Within r2SCAN+rVV10, a neutral Te atom on Si's site in bare Si(001)-(2×1) surface, biaxial strain −1.5% (periodic surface cell, 2.29 nm²) (remark: its electronic state is in doubt) is found to have a mean host–Te bond length for substitutional Te in the fourth atomic layer between the dimer rows of 2.65 Å.